At the DFT (r2SCAN) level, the complex formed by F replacing O and Ge replacing Zr in m-zirconia (charge -1, on the O site with 3 Zr at 2.05 to 2.16 Å, atom: F with 2 Zr at 2.08 to 2.21 Å, 1 Ge at 2.38 Å and 1 O at 2.47 Å, part of the defect) shows a QTAIM atomic charge of F in the ground state of -0.79 e.
At the r²SCAN on r²SCAN+rVV10 geometries level, an F atom (bonded to Ga of the surface) of reacted HF (split into F (on Ga) and H (on N)) on clean GaN(10-10) (coverage = 1.01/nm2) (remark: other products may be lower) shows a Q_Bader of F (ground state) of -0.75 e, a q_Bader(F) with the core hole (hole charge included) of 0.02 e and a screening electrons gained by the adsorbate with the core hole (Bader count, which overstates charge transfer) of 0.23.
At the r²SCAN on r²SCAN+rVV10 geometries level, a surface F atom (bonded to 2 Hf, and to Hf of the adsorbate; 0.1 Å above the adsorbate-free surface's top heavy atom) beside intact adsorbed HfCl4 on fluorine-terminated m-HfO2(001) with a bridging F density of 7.6 nm⁻² (coverage = 0.95/nm2) (remark: one of several forms of this termination; the surface is metastable, as it has a lower form) shows a Q_Bader of F (ground state) of -0.78 e and a q_Bader(F) with the core hole (hole charge included) of -0.05 e.
At the r²SCAN on r²SCAN+rVV10 geometries level, an F atom (in C4F5; bonded to C; F-C 1.39 Å; one of 3 alike) of reacted hexafluorobutadiene (split into F (on Ru) and C4F5 (on O and Ru)) on (2×2)-O_hcp/Ru(0001) at θ_O = 0.25 (coverage = 0.99/nm2) (remark: other products may be lower) shows a Q_Bader of F (ground state) of -0.65 e, a q_Bader(F) with the core hole (hole charge included) of 0.03 e, a screening electrons gained by the adsorbate with the core hole (Bader count, which overstates charge transfer) of 0.69 and a range of initial-state F 1s core-level shifts among like atoms (max − min) of 0.59 eV.
At the r²SCAN on r²SCAN+rVV10 geometries level, an F atom (bonded to W; one of 6 alike) of intact adsorbed WF6 on amorphous Al2O3 with a surface OH density of 7.2 nm⁻² (coverage = 0.90/nm2) (remark: one small patch, and a learned potential made the glass; the surface is metastable, as it has a lower form; a bond of the surface opens; less sure, as electrons probably drifted into a level that the hole pulls down) shows a q_Bader(F) with the core hole (hole charge included) of 0.06 e and a screening electrons gained by the adsorbate with the core hole (Bader count, which overstates charge transfer) of 0.20.
According to r²SCAN on r²SCAN+rVV10 geometries, an F atom (bonded to Si; one of 2 alike) of intact adsorbed SiF2 on bare NiAl(110) (coverage 1.08 per nm²) has a Q_Bader of F (ground state) of -0.86 e, a q_Bader(F) with the core hole (hole charge included) of -0.08 e and a screening electrons gained by the adsorbate with the core hole (Bader count, which overstates charge transfer) of 0.83.
According to r²SCAN on r²SCAN+rVV10 geometries, an F atom (bonded to W of the surface) of reacted hexafluorobutadiene (split into 3 × F (on W) and C4F3 (on W)) on clean W(110) (coverage = 0.88/nm2) (remark: other products may be lower) has a Q_Bader of F (ground state) of -0.62 e, a q_Bader(F) with the core hole (hole charge included) of 0.00 e and a screening electrons gained by the adsorbate with the core hole (Bader count, which overstates charge transfer) of 0.48.
According to RPBE, the F interstitial in nickel (space group Fm-3m, cubic) (ferromagnetic, energetically preferred site, F with 4 Ni neighbors) has a partial charge on fluorine from Bader analysis of -0.69 e, a F Bader volume of 7.7 Å^3, a F site moment, m(F) of 0.10 Bohr magnetons and a change in total magnetic moment relative to the perfect crystal of 0.4 Bohr magnetons.
According to DFT (r2SCAN), the complex formed by Al replacing Ti and F replacing O in anatase titanium dioxide (space group I41/amd, tetragonal) (charge 0, atom: F with 1 Al at 1.91 Å, 2 Ti at 2.09 to 2.26 Å and 1 O at 2.42 Å, part of the defect) has a QTAIM atomic charge of F in the ground state of -0.83 e.
According to r²SCAN on r²SCAN+rVV10 geometries, an F atom (in F5W; bonded to W; accepting an H bond from O; one of 4 alike) of the adsorbed product of the step O-H* + WF6 → O-WF5* + HF on amorphous InGaZnO4 with a surface OH density of 6.9 nm⁻² (coverage = 0.86/nm2) (remark: one small patch, and a learned potential made the glass; the surface is metastable, as it has a lower form; the product may have lower forms) has a Q_Bader of F (ground state) of -0.66 e, a q_Bader(F) with the core hole (hole charge included) of 0.03 e, a screening electrons gained by the adsorbate with the core hole (Bader count, which overstates charge transfer) of 0.31 and a range of initial-state F 1s core-level shifts among like atoms (max − min) of 0.21 eV.
At the r²SCAN on r²SCAN+rVV10 geometries level, an F atom (in a molecule with no bond to the surface; bonded to C; one of 6 alike) of intact adsorbed hexafluoroacetylacetone (enol) on amorphous SiO2 with a surface OH density of 4.1 nm⁻² (coverage = 0.69/nm2) (remark: one small patch, and a learned potential made the glass; the surface is metastable, as it has a lower form) shows a Q_Bader of F (ground state) of -0.66 e, a q_Bader(F) with the core hole (hole charge included) of 0.07 e, a screening electrons gained by the adsorbate with the core hole (Bader count, which overstates charge transfer) of 0.03 and a range of initial-state F 1s core-level shifts among like atoms (max − min) of 0.60 eV.
According to r²SCAN on r²SCAN+rVV10 geometries, an F atom (in FN; bonded to N) of reacted NF3 (split into FN (on Ir) and 2 × F (on Ir)) on clean Ir(111) (coverage = 0.98/nm2) (remark: other products may be lower) has a Q_Bader of F (ground state) of -0.32 e, a q_Bader(F) with the core hole (hole charge included) of 0.12 e and a screening electrons gained by the adsorbate with the core hole (Bader count, which overstates charge transfer) of 0.78.